Relaxed structures from a DFT study of a vacancy of S in ZnS (F-43m)

They can include metastable forms and reference structures, such as a clean host or a free molecule. Learned potentials proposed many of the starting structures, and made any amorphous part.

A periodic cell (S107Zn108, charge -2), relaxed in HSE06:
215
Lattice="0 16.1704 0 -16.1704 0 0 0 0 16.1704" pbc="T T T"
Zn -5.303 -0.001 0.031
Zn -13.598 2.572 0.039
Zn -2.695 2.608 0.03
Zn -8.065 2.682 0.014
Zn -10.803 5.367 0.021
Zn -5.378 5.37 0.014
Zn -0.012 5.372 0.008
Zn -13.488 8.106 0.014
Zn -8.062 8.108 0.021
Zn -2.683 8.104 0.008
Zn -10.801 10.792 0.014
Zn -5.266 10.904 0.042
Zn 0 10.868 0.031
Zn -13.563 13.475 0.03
Zn -8.066 13.487 0.008
Zn -10.799 16.158 0.008
S -14.998 1.173 1.265
S -9.433 1.339 1.347
S -12.178 3.992 1.324
S -1.348 4.021 1.347
S -14.832 6.738 1.347
S -9.433 6.737 1.347
S -4.034 6.738 1.347
S -6.688 9.483 1.325
S -1.348 9.455 1.348
S -9.433 12.136 1.347
S -3.867 12.303 1.267
S -12.149 14.823 1.347
S -6.716 14.823 1.348
S -3.867 1.172 1.429
S -6.687 3.992 1.37
S -12.178 9.483 1.37
S -14.998 12.303 1.429
Zn -5.267 2.571 2.655
Zn -0.002 2.607 2.664
Zn -10.801 2.682 2.681
Zn -13.488 5.369 2.681
Zn -8.062 5.367 2.674
Zn -2.683 5.372 2.687
Zn -10.804 8.108 2.674
Zn -5.378 8.106 2.681
Zn -0.012 8.104 2.687
Zn -8.065 10.792 2.681
Zn -13.599 10.904 2.654
Zn -2.696 10.868 2.665
Zn -10.799 13.487 2.687
Zn -5.302 13.474 2.665
Zn -13.563 16.168 2.664
Zn -8.067 16.158 2.687
Zn -0.489 13.954 2.767
Zn -2.217 15.683 2.766
S -12.153 1.337 4.016
S -6.725 1.345 4.033
S -14.833 4.017 4.016
S -9.438 4.039 4.02
S -4.039 4.029 4.033
S -12.131 6.733 4.02
S -6.735 6.742 4.02
S -1.348 6.738 4.037
S -14.825 9.446 4.033
S -9.429 9.436 4.02
S -4.034 9.457 4.017
S -12.141 12.131 4.033
S -6.714 12.137 4.017
S -9.433 14.823 4.037
S -1.341 1.363 4.086
S -1.356 12.107 4.091
S -14.807 14.829 4.086
S -4.063 14.815 4.091
Zn -16.148 0.022 5.394
Zn -10.799 0.001 5.367
Zn -13.482 2.689 5.375
Zn -8.078 2.692 5.361
Zn -2.686 2.691 5.389
Zn -10.78 5.391 5.368
Zn -5.387 5.382 5.361
Zn 0.001 5.371 5.367
Zn -13.478 8.093 5.361
Zn -8.086 8.084 5.368
Zn -2.697 8.103 5.367
Zn -10.789 10.783 5.361
Zn -5.385 10.786 5.376
Zn -0.008 10.782 5.391
Zn -13.48 13.484 5.389
Zn -8.067 13.474 5.367
Zn -2.718 13.452 5.395
Zn -5.389 16.162 5.392
S -9.438 1.353 6.716
S -4.051 1.356 6.749
S -12.124 4.047 6.724
S -6.743 4.048 6.724
S -1.346 4.056 6.748
S -14.817 6.733 6.716
S -9.433 6.738 6.725
S -4.048 6.742 6.717
S -12.122 9.427 6.724
S -6.742 9.428 6.725
S -1.35 9.418 6.749
S -14.814 12.12 6.749
S -9.428 12.122 6.717
S -12.115 14.825 6.748
S -6.753 14.821 6.75
S -1.348 14.823 6.74
S -14.804 1.367 6.769
S -4.063 12.108 6.77
Zn -13.464 0.003 8.094
Zn -8.099 0.004 8.076
Zn -16.168 2.707 8.094
Zn -10.777 2.699 8.073
Zn -5.396 2.701 8.082
Zn -13.472 5.394 8.073
Zn -8.086 5.391 8.078
Zn -2.699 5.403 8.076
Zn -16.167 8.072 8.076
Zn -10.78 8.085 8.078
Zn -5.394 8.082 8.073
Zn -13.47 10.775 8.082
Zn -8.089 10.777 8.073
Zn -2.698 10.768 8.094
Zn -10.767 13.471 8.076
Zn -5.402 13.473 8.094
Zn -0.003 13.478 8.077
Zn -2.692 16.167 8.077
S -12.11 1.357 9.439
S -6.756 1.358 9.426
S -1.348 1.354 9.433
S -9.433 4.047 9.432
S -14.813 4.061 9.439
S -4.053 4.061 9.426
S -12.123 6.738 9.432
S -6.742 6.738 9.433
S -1.348 6.738 9.433
S -14.813 9.415 9.426
S -9.433 9.428 9.433
S -4.052 9.415 9.44
S -12.11 12.118 9.426
S -6.755 12.118 9.44
S -1.347 12.122 9.433
S -14.817 14.823 9.433
S -9.432 14.823 9.433
S -4.049 14.823 9.433
Zn -10.766 0.004 10.789
Zn -5.402 0.003 10.771
Zn -13.469 2.701 10.783
Zn -8.089 2.699 10.792
Zn -2.698 2.707 10.771
Zn -16.166 5.404 10.789
Zn -10.78 5.391 10.788
Zn -5.394 5.394 10.793
Zn -13.472 8.082 10.792
Zn -8.085 8.085 10.788
Zn -2.699 8.073 10.79
Zn -16.168 10.768 10.771
Zn -10.776 10.777 10.792
Zn -5.395 10.775 10.784
Zn -13.463 13.473 10.771
Zn -8.098 13.471 10.79
Zn -2.692 13.479 10.788
Zn -0.003 16.167 10.788
S -14.814 1.356 12.116
S -9.428 1.353 12.148
S -4.063 1.368 12.095
S -12.122 4.048 12.141
S -6.742 4.047 12.141
S -1.35 4.058 12.115
S -14.817 6.743 12.148
S -9.432 6.738 12.14
S -4.048 6.734 12.149
S -12.123 9.429 12.141
S -6.743 9.428 12.142
S -1.346 9.42 12.117
S -14.803 12.108 12.095
S -9.437 12.122 12.149
S -4.05 12.12 12.117
S -12.112 14.821 12.115
S -6.75 14.825 12.117
S -1.347 14.823 12.125
Zn -8.067 0.001 13.498
Zn -2.718 0.023 13.47
Zn -10.788 2.693 13.503
Zn -5.384 2.689 13.49
Zn -0.008 2.695 13.472
Zn -13.478 5.383 13.503
Zn -8.086 5.391 13.497
Zn -2.696 5.372 13.498
Zn -10.779 8.085 13.497
Zn -5.387 8.094 13.504
Zn 0.001 8.104 13.498
Zn -13.481 10.786 13.49
Zn -8.077 10.783 13.504
Zn -2.686 10.786 13.477
Zn -16.147 13.453 13.47
Zn -10.798 13.474 13.498
Zn -5.385 13.484 13.477
Zn -13.476 16.162 13.472
S -12.14 1.345 14.832
S -6.713 1.338 14.848
S -1.355 1.37 14.773
S -14.826 4.03 14.832
S -9.428 4.04 14.845
S -4.034 4.018 14.848
S -12.131 6.743 14.845
S -6.734 6.734 14.845
S -1.348 6.738 14.828
S -9.437 9.436 14.845
S -4.039 9.447 14.833
S -14.832 9.457 14.848
S -12.152 12.137 14.848
S -6.724 12.131 14.833
S -1.339 12.113 14.78
S -14.801 14.815 14.774
S -9.433 14.823 14.828
S -4.058 14.831 14.78
Zn -2.2 13.971 16.1
Zn -0.471 15.699 16.096

A periodic cell (S107Zn108, charge -1, net moment 1 μB), relaxed in HSE06:
215
Lattice="0 16.1704 0 -16.1704 0 0 0 0 16.1704" pbc="T T T"
Zn -5.323 -0.001 0.024
Zn -13.578 2.592 0.026
Zn -2.695 2.628 0.024
Zn -8.068 2.684 0.012
Zn -10.801 5.369 0.016
Zn -5.379 5.373 0.012
Zn -0.01 5.377 0.008
Zn -13.486 8.102 0.012
Zn -8.064 8.106 0.017
Zn -2.685 8.098 0.008
Zn -10.797 10.791 0.012
Zn -0.001 10.847 0.024
Zn -5.286 10.884 0.028
Zn -13.542 13.476 0.024
Zn -8.072 13.486 0.008
Zn -10.793 16.16 0.008
Zn -2.3 13.87 0.071
Zn -0.381 15.79 0.057
S -14.981 1.19 1.279
S -9.433 1.34 1.347
S -12.176 3.995 1.328
S -1.348 4.023 1.347
S -14.831 6.738 1.347
S -9.433 6.738 1.347
S -4.035 6.738 1.347
S -6.689 9.481 1.328
S -1.348 9.453 1.348
S -9.433 12.135 1.347
S -3.883 12.288 1.279
S -12.148 14.823 1.347
S -6.717 14.823 1.348
S -3.884 1.189 1.415
S -6.69 3.994 1.367
S -12.176 9.481 1.367
S -14.982 12.287 1.415
Zn -0.392 13.86 2.63
Zn -2.312 15.78 2.63
Zn -13.543 -0.002 2.67
Zn -5.287 2.591 2.668
Zn -0.001 2.628 2.67
Zn -10.798 2.684 2.683
Zn -13.486 5.373 2.683
Zn -8.065 5.369 2.678
Zn -2.685 5.377 2.687
Zn -10.801 8.106 2.678
Zn -5.38 8.102 2.683
Zn -0.01 8.098 2.687
Zn -8.068 10.791 2.683
Zn -2.695 10.848 2.671
Zn -13.579 10.883 2.668
Zn -10.793 13.485 2.687
Zn -5.323 13.475 2.671
Zn -8.072 16.16 2.687
S -12.154 1.336 4.018
S -6.721 1.338 4.032
S -1.343 1.308 4.033
S -14.834 4.016 4.018
S -9.436 4.036 4.024
S -4.032 4.025 4.031
S -12.134 6.734 4.024
S -6.732 6.74 4.024
S -1.348 6.738 4.036
S -14.833 9.45 4.032
S -9.43 9.439 4.024
S -4.032 9.458 4.019
S -12.145 12.138 4.031
S -6.712 12.139 4.019
S -1.353 12.163 4.037
S -14.862 14.827 4.033
S -9.433 14.823 4.036
S -4.007 14.818 4.038
Zn -16.156 0.014 5.401
Zn -10.797 -0.001 5.37
Zn -13.48 2.691 5.379
Zn -8.077 2.688 5.367
Zn -2.683 2.663 5.364
Zn -10.78 5.39 5.372
Zn -5.384 5.381 5.367
Zn -0.001 5.374 5.37
Zn -13.482 8.094 5.367
Zn -8.086 8.085 5.373
Zn -2.694 8.101 5.37
Zn -10.79 10.787 5.367
Zn -5.386 10.784 5.379
Zn -0.012 10.81 5.366
Zn -13.508 13.487 5.364
Zn -8.069 13.476 5.37
Zn -2.71 13.46 5.402
Zn -5.361 16.158 5.366
S -9.437 1.347 6.719
S -4.042 1.347 6.738
S -12.127 4.044 6.727
S -6.739 4.044 6.725
S -1.35 4.035 6.727
S -14.823 6.733 6.719
S -9.433 6.738 6.727
S -4.042 6.742 6.719
S -12.126 9.431 6.725
S -6.739 9.431 6.728
S -1.346 9.439 6.728
S -14.823 12.128 6.738
S -9.429 12.128 6.719
S -12.135 14.821 6.727
S -6.732 14.825 6.729
S -1.348 14.823 6.744
S -14.811 1.359 6.756
S -4.055 12.116 6.757
Zn -13.467 0 8.089
Zn -10.778 2.695 8.077
Zn -5.39 2.695 8.078
Zn 0 2.703 8.089
Zn -13.476 5.392 8.077
Zn -8.084 5.389 8.079
Zn -2.693 5.393 8.071
Zn -10.781 8.086 8.079
Zn -5.39 8.083 8.077
Zn -0.002 8.082 8.071
Zn -13.475 10.78 8.078
Zn -8.088 10.781 8.077
Zn -2.696 10.771 8.09
Zn -10.777 13.477 8.071
Zn -5.399 13.475 8.09
Zn -0.003 13.478 8.084
Zn -8.089 16.169 8.071
Zn -2.693 16.168 8.084
S -12.118 1.351 9.439
S -6.748 1.351 9.426
S -1.348 1.353 9.432
S -9.433 4.044 9.432
S -14.819 4.053 9.439
S -4.046 4.053 9.426
S -12.126 6.738 9.432
S -6.739 6.738 9.433
S -1.348 6.738 9.432
S -14.819 9.423 9.426
S -9.433 9.431 9.433
S -4.046 9.423 9.44
S -12.118 12.124 9.426
S -6.747 12.124 9.44
S -1.347 12.123 9.432
S -14.818 14.823 9.432
S -9.432 14.823 9.432
S -4.048 14.823 9.432
Zn -5.399 0 10.775
Zn -13.475 2.696 10.787
Zn -8.088 2.695 10.788
Zn -2.696 2.704 10.775
Zn -10.781 5.389 10.786
Zn -5.39 5.393 10.788
Zn -0.002 5.394 10.794
Zn -13.476 8.083 10.788
Zn -8.084 8.086 10.787
Zn -2.693 8.083 10.795
Zn -10.778 10.781 10.788
Zn -5.39 10.78 10.788
Zn 0 10.771 10.775
Zn -13.467 13.475 10.775
Zn -8.088 13.477 10.795
Zn -2.693 13.478 10.781
Zn -10.777 16.169 10.794
Zn -0.002 16.168 10.781
S -14.823 1.347 12.126
S -9.428 1.347 12.145
S -4.054 1.359 12.108
S -12.126 4.044 12.14
S -6.739 4.044 12.138
S -1.346 4.037 12.136
S -14.823 6.742 12.145
S -9.432 6.738 12.138
S -4.042 6.734 12.146
S -12.126 9.431 12.137
S -6.739 9.432 12.14
S -1.349 9.441 12.138
S -14.811 12.116 12.108
S -9.436 12.128 12.146
S -4.041 12.129 12.128
S -12.133 14.825 12.136
S -6.73 14.821 12.138
S -1.347 14.823 12.121
Zn -8.069 -0.001 13.495
Zn -2.71 0.015 13.464
Zn -10.789 2.689 13.498
Zn -5.386 2.691 13.486
Zn -0.011 2.666 13.498
Zn -13.482 5.382 13.498
Zn -8.085 5.391 13.493
Zn -2.694 5.374 13.495
Zn -10.78 8.085 13.492
Zn -5.383 8.095 13.498
Zn -0.001 8.101 13.495
Zn -13.479 10.784 13.486
Zn -8.076 10.787 13.498
Zn -2.682 10.813 13.502
Zn -16.155 13.46 13.464
Zn -10.796 13.476 13.495
Zn -5.357 13.488 13.502
Zn -13.504 16.159 13.498
S -12.144 1.338 14.833
S -6.712 1.336 14.846
S -1.353 1.314 14.826
S -14.832 4.026 14.833
S -9.429 4.037 14.841
S -4.032 4.017 14.846
S -12.134 6.741 14.841
S -6.731 6.735 14.841
S -1.347 6.738 14.829
S -9.435 9.439 14.841
S -14.834 9.458 14.846
S -4.032 9.45 14.834
S -12.153 12.139 14.846
S -6.72 12.138 14.834
S -1.343 12.168 14.832
S -14.857 14.818 14.827
S -9.433 14.823 14.829
S -4.002 14.828 14.832

A periodic cell (S107Zn108), relaxed in HSE06:
215
Lattice="0 16.1704 0 -16.1704 0 0 0 0 16.1704" pbc="T T T"
Zn -13.511 2.682 0.017
Zn -8.087 2.685 0.001
Zn -10.791 5.388 0.001
Zn 0 5.391 0
Zn -2.697 8.085 0
Zn -5.39 10.779 0
Zn -0.014 10.786 0.014
Zn -8.084 13.476 0
Zn -2.689 13.461 0.014
Zn -10.793 16.135 0.017
S -14.849 1.234 1.241
S -12.242 14.796 1.241
S -9.447 1.336 1.34
S -4.028 1.335 1.337
S -12.139 4.028 1.34
S -6.736 4.035 1.343
S -1.334 4.021 1.334
S -14.823 6.737 1.347
S -9.441 6.739 1.343
S -4.04 6.729 1.345
S -12.141 9.447 1.337
S -6.746 9.435 1.345
S -9.455 12.141 1.334
S -14.832 12.173 1.302
S -6.738 14.822 1.347
S -1.301 14.813 1.301
S -1.353 9.428 1.353
S -4.048 12.122 1.353
Zn -16.154 2.622 2.627
Zn -10.854 13.491 2.627
Zn -10.787 2.688 2.693
Zn -5.379 2.684 2.684
Zn -13.481 5.382 2.693
Zn -8.086 5.389 2.687
Zn -2.685 5.374 2.685
Zn -10.791 8.096 2.684
Zn -5.393 8.082 2.69
Zn 0 8.085 2.697
Zn -13.491 10.819 2.656
Zn -8.102 10.791 2.684
Zn -2.7 10.776 2.7
Zn -5.39 13.476 2.697
Zn -0.014 13.461 2.689
Zn -13.483 16.163 2.662
Zn -8.093 16.164 2.693
Zn -2.656 16.155 2.656
S -12.141 1.334 4.025
S -6.736 1.341 4.035
S -1.337 1.335 4.028
S -14.834 4.006 4.006
S -9.436 4.039 4.036
S -4.038 4.035 4.038
S -12.135 6.739 4.035
S -6.74 6.735 4.041
S -1.345 6.729 4.04
S -9.441 9.437 4.038
S -4.048 9.428 4.048
S -14.821 9.452 4.024
S -12.141 12.138 4.028
S -6.746 12.13 4.04
S -1.353 12.122 4.048
S -14.827 14.819 4.032
S -9.469 14.811 4.006
S -4.023 14.825 4.023
Zn -13.481 2.689 5.377
Zn -8.082 2.692 5.383
Zn -2.684 2.684 5.379
Zn -16.163 5.371 5.375
Zn -10.783 5.393 5.383
Zn -5.386 5.387 5.386
Zn -13.482 8.097 5.378
Zn -8.088 8.09 5.386
Zn -2.69 8.082 5.393
Zn -10.791 10.791 5.379
Zn -5.393 10.785 5.393
Zn 0 10.779 5.39
Zn -13.485 13.48 5.384
Zn -8.104 13.483 5.375
Zn -2.697 13.475 5.39
Zn -16.166 16.161 5.384
Zn -10.787 16.165 5.377
Zn -5.378 16.163 5.378
S -14.823 1.345 6.735
S -9.434 1.342 6.728
S -4.035 1.341 6.736
S -12.134 4.041 6.728
S -6.736 4.04 6.736
S -1.343 4.035 6.736
S -14.829 6.744 6.731
S -9.436 6.74 6.736
S -4.041 6.735 6.74
S -12.135 9.44 6.736
S -6.74 9.434 6.74
S -1.346 9.435 6.746
S -14.823 12.128 6.738
S -9.441 12.132 6.736
S -4.04 12.13 6.746
S -12.131 14.822 6.735
S -6.731 14.816 6.731
S -1.347 14.822 6.738
Zn -13.476 -0.001 8.081
Zn -8.077 -0.001 8.076
Zn -10.777 2.698 8.075
Zn -5.383 2.692 8.082
Zn -0.001 2.685 8.087
Zn -13.476 5.399 8.077
Zn -8.082 5.394 8.082
Zn -2.688 5.389 8.086
Zn -16.163 8.1 8.104
Zn -10.783 8.093 8.082
Zn -5.386 8.089 8.088
Zn -13.482 10.783 8.093
Zn -8.086 10.788 8.086
Zn -2.685 10.791 8.101
Zn -10.791 13.474 8.087
Zn -5.375 13.483 8.104
Zn 0 13.476 8.084
Zn -2.693 16.164 8.093
S -12.126 1.349 9.43
S -6.728 1.342 9.434
S -1.34 1.336 9.447
S -14.826 4.046 9.429
S -9.431 4.044 9.431
S -4.036 4.039 9.436
S -12.134 6.747 9.434
S -6.736 6.74 9.436
S -1.343 6.739 9.44
S -9.436 9.44 9.436
S -4.038 9.437 9.44
S -12.139 12.135 9.447
S -6.736 12.132 9.44
S -14.821 14.825 9.433
S -9.429 14.82 9.429
S -14.835 9.469 9.469
S -1.334 12.141 9.454
S -4.007 14.811 9.469
Zn -10.763 0.006 10.763
Zn -13.469 2.712 10.763
Zn -8.075 2.698 10.777
Zn -2.693 2.688 10.787
Zn -10.777 5.4 10.777
Zn -5.383 5.393 10.783
Zn -0.001 5.388 10.791
Zn -13.481 8.099 10.786
Zn -8.082 8.093 10.783
Zn -2.684 8.096 10.791
Zn -10.787 10.782 10.787
Zn -5.379 10.791 10.791
Zn -13.511 13.458 10.794
Zn -8.087 13.474 10.791
Zn -0.017 16.135 10.793
Zn -5.377 16.165 10.786
Zn -16.154 10.848 10.854
Zn -2.627 13.492 10.854
S -9.43 1.349 12.126
S -4.025 1.334 12.141
S -14.835 1.353 12.122
S -12.126 4.045 12.126
S -6.728 4.041 12.133
S -1.34 4.028 12.139
S -14.823 6.74 12.13
S -9.434 6.747 12.133
S -4.035 6.739 12.135
S -12.141 9.45 12.141
S -6.736 9.441 12.135
S -1.337 9.447 12.14
S -9.447 12.135 12.139
S -4.028 12.138 12.14
S -12.122 14.81 12.122
S -6.735 14.822 12.13
S -14.85 12.234 12.242
S -1.241 14.796 12.242
Zn -13.318 0.157 13.318
Zn -8.081 -0.001 13.476
Zn -10.764 2.712 13.469
Zn -5.377 2.689 13.481
Zn -0.017 2.682 13.511
Zn -13.476 5.395 13.476
Zn -8.077 5.399 13.476
Zn -2.693 5.382 13.482
Zn -16.166 8.091 13.485
Zn -10.787 8.099 13.481
Zn -5.378 8.097 13.482
Zn -13.483 10.813 13.483
Zn -8.093 10.783 13.482
Zn -2.656 10.819 13.491
Zn -10.794 13.458 13.511
Zn -5.384 13.479 13.485
Zn -2.662 16.163 13.483
Zn -15.935 13.71 13.839
S -1.241 1.234 14.849
S -6.735 1.345 14.823
S -12.122 1.353 14.835
S -14.821 4.043 14.821
S -9.429 4.047 14.826
S -4.007 4.006 14.834
S -12.13 6.74 14.823
S -6.731 6.744 14.829
S -1.347 6.737 14.823
S -14.827 9.443 14.827
S -9.469 9.469 14.834
S -4.023 9.452 14.821
S -6.738 12.128 14.823
S -12.242 12.234 14.85
S -1.302 12.174 14.832
S -9.433 14.825 14.821
S -4.032 14.819 14.827
Zn -13.839 13.711 15.936
Zn -15.935 15.807 15.935
Zn -2.627 2.622 16.154
Zn -5.375 5.371 16.163
Zn -13.485 8.091 16.166
Zn -8.104 8.1 16.163
Zn -10.854 10.848 16.154
Zn -5.384 16.161 16.166

A periodic cell (S107Zn108, charge +2), relaxed in HSE06:
215
Lattice="0 16.1704 0 -16.1704 0 0 0 0 16.1704" pbc="T T T"
Zn -13.485 2.688 0.006
Zn -2.652 2.652 0.002
Zn -16.153 5.38 0.01
Zn -13.493 8.095 0.01
Zn -16.161 10.786 0.006
Zn -10.823 10.823 0.002
Zn -13.483 13.483 0.006
Zn -8.095 13.493 0.01
Zn -2.689 13.485 0.006
Zn -16.163 16.162 0.006
Zn -10.787 16.161 0.006
Zn -5.38 16.152 0.01
Zn -5.055 5.055 0.335
Zn -8.421 8.42 0.335
S -4.045 1.353 1.346
S -1.353 4.044 1.346
S -12.123 9.431 1.346
S -9.431 12.123 1.346
S -14.825 1.346 1.351
S -9.436 1.345 1.35
S -12.131 4.039 1.35
S -6.768 4.025 1.365
S -14.823 6.738 1.353
S -9.45 6.708 1.365
S -4.025 6.767 1.365
S -6.708 9.45 1.364
S -1.345 9.436 1.35
S -14.82 12.129 1.351
S -4.04 12.13 1.35
S -12.129 14.82 1.351
S -6.738 14.823 1.353
S -1.347 14.825 1.351
Zn -10.786 2.689 2.701
Zn -5.388 2.652 2.738
Zn 0.001 2.689 2.701
Zn -13.485 5.384 2.701
Zn -2.652 5.388 2.738
Zn -16.161 8.091 2.701
Zn -10.823 8.087 2.738
Zn -13.477 10.786 2.701
Zn -8.087 10.823 2.738
Zn -2.689 10.786 2.701
Zn -16.169 13.477 2.701
Zn -10.786 13.477 2.701
Zn -5.384 13.484 2.701
Zn -13.477 16.168 2.701
Zn -8.092 16.161 2.701
Zn -2.689 16.169 2.701
Zn -8.079 5.396 2.751
Zn -5.396 8.079 2.751
S -12.128 1.347 4.043
S -1.348 1.348 4.042
S -14.825 4.039 4.044
S -9.436 4.039 4.045
S -4.045 4.044 4.037
S -14.82 9.436 4.044
S -9.431 9.431 4.037
S -4.04 9.436 4.045
S -12.128 12.127 4.042
S -1.347 12.128 4.043
S -14.823 14.823 4.044
S -9.436 14.82 4.044
S -4.039 14.825 4.044
S -6.749 1.335 4.055
S -12.141 6.726 4.055
S -6.738 6.738 4.066
S -1.335 6.749 4.055
S -6.727 12.14 4.055
Zn -13.477 2.689 5.392
Zn -8.092 2.688 5.4
Zn -2.689 2.689 5.392
Zn -16.163 5.384 5.398
Zn -10.787 5.384 5.4
Zn -5.38 5.38 5.408
Zn -13.483 8.091 5.398
Zn -8.095 8.095 5.408
Zn -2.689 8.091 5.399
Zn -16.168 10.786 5.392
Zn -10.786 10.786 5.392
Zn -5.384 10.786 5.399
Zn -13.477 13.477 5.392
Zn -8.091 13.483 5.398
Zn -2.69 13.477 5.392
Zn -16.169 16.168 5.392
Zn -10.786 16.168 5.392
Zn -5.384 16.162 5.398
S -14.823 1.346 6.738
S -9.436 1.346 6.74
S -4.039 1.346 6.735
S -12.129 4.039 6.74
S -6.738 4.037 6.738
S -1.347 4.039 6.735
S -14.823 6.738 6.738
S -9.438 6.738 6.738
S -4.037 6.738 6.737
S -12.129 9.436 6.735
S -6.738 9.438 6.738
S -1.346 9.436 6.74
S -14.823 12.129 6.738
S -9.436 12.129 6.735
S -4.039 12.129 6.74
S -12.129 14.823 6.738
S -6.738 14.823 6.738
S -1.346 14.823 6.738
Zn -16.169 2.689 8.083
Zn -10.786 2.689 8.084
Zn -5.384 2.689 8.076
Zn -13.483 5.384 8.078
Zn -8.095 5.38 8.067
Zn -2.689 5.384 8.076
Zn -16.163 8.091 8.077
Zn -10.787 8.091 8.076
Zn -5.38 8.095 8.067
Zn -13.477 10.786 8.083
Zn -8.091 10.786 8.076
Zn -2.689 10.786 8.084
Zn -16.169 13.477 8.083
Zn -10.786 13.477 8.083
Zn -5.384 13.483 8.077
Zn -13.477 16.168 8.083
Zn -8.091 16.162 8.078
Zn -2.69 16.168 8.083
S -12.128 1.348 9.433
S -6.727 1.335 9.42
S -1.347 1.347 9.433
S -14.82 4.039 9.432
S -9.431 4.044 9.438
S -4.04 4.04 9.43
S -12.14 6.749 9.42
S -6.738 6.738 9.409
S -1.335 6.727 9.42
S -14.825 9.436 9.432
S -9.436 9.436 9.43
S -4.044 9.431 9.438
S -12.128 12.128 9.433
S -6.749 12.14 9.42
S -1.348 12.128 9.433
S -14.823 14.823 9.431
S -9.436 14.825 9.432
S -4.039 14.82 9.432
Zn -8.087 2.652 10.737
Zn -10.823 5.388 10.737
Zn -5.396 5.396 10.724
Zn -8.079 8.079 10.724
Zn -2.652 8.087 10.737
Zn -5.388 10.823 10.737
Zn -13.477 2.689 10.774
Zn -2.689 2.689 10.774
Zn -16.161 5.384 10.774
Zn -13.485 8.091 10.774
Zn -10.786 10.786 10.774
Zn 0.001 10.786 10.774
Zn -13.477 13.477 10.775
Zn -8.091 13.485 10.774
Zn -2.689 13.477 10.774
Zn -16.169 16.168 10.775
Zn -10.786 16.169 10.774
Zn -5.384 16.161 10.774
S -14.82 1.346 12.124
S -4.04 1.345 12.125
S -9.431 1.353 12.13
S -12.123 4.044 12.13
S -6.708 4.025 12.111
S -1.345 4.04 12.125
S -14.823 6.738 12.123
S -4.025 6.708 12.11
S -9.45 6.767 12.111
S -12.13 9.436 12.125
S -6.767 9.45 12.11
S -1.353 9.431 12.129
S -14.825 12.129 12.124
S -9.436 12.13 12.125
S -4.044 12.123 12.129
S -12.129 14.825 12.124
S -6.738 14.823 12.123
S -1.346 14.82 12.124
Zn -8.421 5.055 13.14
Zn -5.055 8.421 13.14
Zn -5.396 2.639 13.481
Zn -16.161 2.689 13.469
Zn -10.823 2.652 13.473
Zn -13.493 5.38 13.465
Zn -2.639 5.396 13.481
Zn -16.153 8.095 13.465
Zn -10.836 8.079 13.481
Zn -13.485 10.786 13.469
Zn -8.079 10.836 13.481
Zn -2.652 10.823 13.473
Zn -16.163 13.483 13.469
Zn -10.787 13.484 13.469
Zn -5.38 13.493 13.465
Zn -13.483 16.162 13.469
Zn -8.095 16.152 13.465
Zn -2.689 16.161 13.469
S -12.141 1.335 14.834
S -6.738 1.324 14.823
S -1.335 1.335 14.812
S -14.823 4.037 14.823
S -4.025 4.026 14.793
S -12.151 6.738 14.823
S -1.324 6.738 14.823
S -14.823 9.438 14.823
S -9.45 9.45 14.793
S -12.14 12.14 14.812
S -1.335 12.14 14.834
S -6.738 12.151 14.823
S -14.823 14.823 14.823
S -9.438 14.823 14.823
S -4.037 14.823 14.823
S -9.45 4.025 14.853
S -4.025 9.45 14.853
Zn -8.079 2.639 16.164
Zn -10.836 5.396 16.164
Zn -2.639 8.079 16.164
Zn -5.396 10.836 16.164
